With WC, we obtain for the Ir(0001) surface in #194 (11.1 Å film) a DOS near EF (about ±0.2 eV) of 1.234 states/eV per atom.

Calculations on Sn_Ge in As3 Ge1 Ir4 La2 in #115 (1 in 4) with vdW-DF-C09 yield a DOS near EF (about ±0.4 eV) of 0.562 states/eV per atom.

With PBEsol, we obtain for the Mg2 O7 V2(110) surface in #12 (5.0 Å film) a conduction band minimum below the vacuum level of 4.69 eV.

Calculations on ordered Cs₀.₇₅Rb₀.₂₅SrSb in #107 with HSE06 yield a bulk modulus K of 16 GPa.

With r2SCAN, we obtain for neutral V_Ru (next to 3 Ga and 6 U) in Ga1 Ru1 U1 in #157 (27-atom cell, from the pure elements) (remark: doubtful: it includes the strain energy of another functional's geometry) a defect formation enthalpy ΔHf of 3.59 eV.

Calculations on C15 HfCo₂ with r2SCAN yield a DOS near EF (about ±0.4 eV) of 0.723 states/eV per atom and a maximum site-projected spin moment of 1.291 μB.

With PBEsol, we obtain for Na_W in C1 W2 in #162 (1 in 18) a ΔE_sub of 2.01 eV.

With r2SCAN, we obtain for neutral V_Ca (site 1 of 3) in Ag6 Ca5 Sr1 in #10 (24-atom cell) a DOS near EF (about ±0.4 eV) of 0.592 states/eV per atom.